{"formula": "triclinic C11H8BrNO3", "sg": "P-1, no. 2", "xc": "r2SCAN+rVV10", "G-modulus [GPa]": 5.7, "E [GPa]": 15.2, "Poisson coefficient": 0.33, "density [g/cm^3]": 1.84, "bulk modulus (K) [GPa]": 13.2, "universal anisotropy index A^U": 5.3}
{"formula": "tetragonal Sc4Ru5Al", "sg": "P4/mmm, no. 123", "xc": "r2SCAN meta-GGA", "G-modulus [GPa]": 65.7, "E [GPa]": 173, "Poisson coefficient": 0.32, "density [g/cm^3]": 7.53, "bulk modulus (K) [GPa]": 159, "universal anisotropy index A^U": 0.22}
{"formula": "cubic CaPt4Sn12", "sg": "Im-3, no. 204", "xc": "r2SCAN meta-GGA", "G-modulus [GPa]": 14.1, "E [GPa]": 40.2, "Poisson coefficient": 0.42, "density [g/cm^3]": 8.79, "bulk modulus (K) [GPa]": 84.5, "universal anisotropy index A^U": 3.8}
{"formula": "La4YGa5", "sg": "P4/mmm", "xc": "r2SCAN meta-GGA", "G-modulus [GPa]": 28.8, "E [GPa]": 74.3, "Poisson coefficient": 0.29, "density [g/cm^3]": 6.35, "bulk modulus (K) [GPa]": 58.7, "universal anisotropy index A^U": 1.6}